According to r2SCAN ΔSCF on r2SCAN+rVV10 geometries, a surface N atom (bonded to 2 H and Si, and to B of the adsorbate; donating an H bond to N; level with the adsorbate-free surface's top heavy atom) beside intact adsorbed BH3 on β-Si3N4 (0001) facet functionalized with NH2 at 6.0/nm² and NH at 6.0/nm² (surface coverage 0.67 nm⁻²) (remark: its lab check passed, but had no case like this) has a binding energy Eb of the nitrogen 1s level with respect to the vacuum level of the surface without adsorbates (calibrated to one measured line) of 403.33 eV, a N 1s BE shift from the substrate signal of 2.91 eV, a N 1s core-level shift excluding final-state screening, relative to the same line of the substrate of 2.00 eV and a ΔBE_final(N 1s) vs. substrate peak of 0.91 eV.
At the PBEsol ΔSCF on r2SCAN+rVV10 geometries level, an N atom (in C6H20AlN3; bonded to H, 2 C and Al; donating an H bond to O) of reacted Al(NMe2)3 (turned into C6H20AlN3 (with H2 from the slab, on O)) on a-SiO2 (4.1 OH/nm²) (surface coverage 0.69 nm⁻²) (remark: its lab check passed, but had no case like this; one small patch, and a learned potential made the glass; the surface is metastable, as it has a lower form; other products may be lower) shows a binding energy Eb of the nitrogen 1s level with respect to the vacuum level of the surface without adsorbates (calibrated to one measured line) of 406.10 eV.